Calculated properties

Within DFT-PBEsol, FeSeS (space group No. 31) is found to have a lowest zone-center optical phonon frequency (negative if imaginary) of 164.2 1/cm.

Within r²SCAN+rVV10, 2H-tungsten ditelluride (space group No. 194) is found to have a lowest zone-center optical phonon frequency (negative if imaginary) of 21.39 1/cm.